formula, case, theory, remark, result
bare β-Si3N4(0001), "reaction SiH2(NEt2)2 → SiH2(NEt2)* + NEt2* (dissociative adsorption), 1.50 nm² cell", r2SCAN+rVV10, this method missed its lab check on barriers; other bonds change too, reverse barrier 4.41 eV
a-InGaZnO₄ model prepared by cooling at 3 K/ps, "O atom (bonded to 2 In and 1 Zn; 3.20 Å from the defect) at interstitial H (charge +1; as a hydroxyl; nearest metals Ga at 2.3 Å, Ga at 2.6 Å, In at 2.8 Å, Zn at 2.9 Å and In at 3.0 Å)", HSE06 on r2SCAN geometries, such values missed their lab check; a learned potential made the glass; includes a lasting rearrangement of the glass, quadrupole coupling C_Q of ¹⁷O 5.43 MHz
the gas-phase abstraction Ta(CH3O)5 + NH2 → Ta(CH3O)4(HCHO) + NH3, -, PW6B95-D3(BJ)//ωB97X-D3(BJ), the same calculation in ωB97M-V missed its lab check on transition metals' reaction enthalpies, reaction enthalpy at 298 K -59.8 kJ/mol
substitutional Ag on the Pd site in a freestanding pentagonal PdS₂ monolayer, -, DFT-HSE06, -, most stable charge with Fermi level in mid gap 0.00 e; highest stable charge 1 e; lowest stable charge -1 e